Simulation summary

Within transition-state theory on optB88-vdW//r2SCAN+rVV10 (no better than guessing on published processes), the initial uptake of MoCl5 after the inhibitor butylphosphonic acid (100 Pa; a layer with a one-molecule gap in each cell wherever it stays, which leaves SiOCH with none) on adsorbate-free Mo(110) against model SiOCH (methylated a-SiO2, 2.8 Si-bound CH3 and 1.4 OH per square nanometre) (at 10 Pa precursor) (remark: r2SCAN+rVV10 missed its lab check on sticking probabilities; first steps on ideal surfaces, not a film's selectivity; one patch of a glass that a learned potential made; the slab may have a lower form; this approach missed its lab check on selectivity) is found to have a log10 uptake rate on Mo(110) minus log10 uptake rate on SiOCH at 250 °C of 2.3.